- ZnO(0001) (wurtzite, hydroxylated, bridging OH 5.6/nm²), reaction HfCl4 → HfCl3* + Cl* at a full inhibitor layer of (dimethylamino)trimethylsilane (bound by SiMe3(NMe2) + H* → SiC3H9* + C2H7N; 2.8 per nm²), 1.44 nm² cell: r²SCAN+rVV10 (remark: the polar slab has an unscreened field) TS bond length of the reacting Hf–O pair 3.04 Å, TS bond length of the reacting Cl–Zn pair 2.95 Å, TS bond length of the reacting Hf–Cl pair 2.41 Å, TS bond length of the reacting O–Zn pair 2.10 Å
- hydroxylated h-La2O3(0001) with 10.0 OH nm⁻², reaction HfCl4 → HfCl3* + Cl* at a full inhibitor layer of butanethiol (bound by BuSH + OH* → C4H9S* + H2O; 5.8 per nm²), 1.20 nm² cell: r²SCAN+rVV10 (remark: an unconfirmed saddle; the inhibitors move aside, over an unknown barrier; the slab has a lower form; the surface has many forms, and lower ones may exist) TS bond length of the reacting Hf–O pair 2.87 Å, TS bond length of the reacting Cl–La pair 3.28 Å, TS bond length of the reacting Hf–Cl pair 2.62 Å, TS bond length of the reacting O–La pair 2.65 Å
- bare Cu(111), reaction HfCp(OMe)3 → Hf(C5H5)(OMe)2* + OMe* (HfCp(OMe)3 = (cyclopentadienyl)trimethoxohafnium) at a full inhibitor layer of acetic acid (bound by AcOH → C2H3O2* + ½ H2; 6.7 per nm²), less one molecule per cell,, 1.48 nm² cell: r²SCAN+rVV10 (remark: the inhibitors move aside, over an unknown barrier) TS bond length of the reacting Hf–O pair 2.94 Å, TS bond length of the reacting O–Cu pair 2.05 Å
- bare W(110) slab, reaction [C2H5O]* + HfCl4 → Cl* + [C2H5O]HfCl3 at a full inhibitor layer of (3-aminopropyl)triethoxysilane (bound by APTES → SiC7H18NO2* + C2H5O*; 1.3 per nm²), 1.48 nm² cell: r²SCAN+rVV10 (remark: the reference layer relaxed to a lower form) TS bond length of the reacting Hf–O pair 3.11 Å, TS bond length of the reacting Hf–Cl pair 2.37 Å, TS bond length of the reacting Cl–W pair 3.11 Å
- dried amorphous SiO2, with strained, exposed Si and 1.4 free OH per nm², reaction HfCl4 → HfCl3* + Cl* at a full inhibitor layer of (dimethylamino)trimethylsilane (bound by SiMe3(NMe2) → SiC3H9* + C2H6N*; 0.7 per nm²), 1.45 nm² cell: r²SCAN+rVV10 (remark: one patch of a glass that a learned potential made; the slab has a lower form) TS bond length of the reacting Hf–O pair 2.09 Å, TS bond length of the reacting Cl–Si pair 2.21 Å, TS bond length of the reacting Hf–Cl pair 2.64 Å, TS bond length of the reacting O–Si pair 2.25 Å
- amorphous HfO2 with 6.7 OH per nm², reaction HfCl4 → HfCl3* + Cl* at a full inhibitor layer of benzoic acid (bound by PhCOOH + OH* → C7H5O2* + H2O; 5.0 per nm²), less one molecule per cell,, 1.19 nm² cell: r²SCAN+rVV10 (remark: one patch of a glass that a learned potential made) TS bond length of the reacting Hf–O pair 2.43 Å, shorter of the two reacting Cl-Hf distances at the TS 2.51 Å, reacting Cl-Hf distance at the transition state (longer of two) 3.19 Å